First-principles data

With r2SCAN+rVV10, we obtain for the (100) surface of Sr3NiZn2 (Pnma) a surface energy of 0.60 J/m².
Calculations on OsCd8Hg3Te12 (P1, No. 1) with r2SCAN+rVV10 yield a bulk modulus of 43 GPa.
Calculations on Mo6Fe6LaSr11O36 (P1, No. 1) with r2SCAN+U yield a shear modulus of 61 GPa and a Young's modulus of 163 GPa.
With DFT (r2SCAN), we obtain for a (30-31)-oriented WC-type NbN surface a surface energy of 2.93 J/m².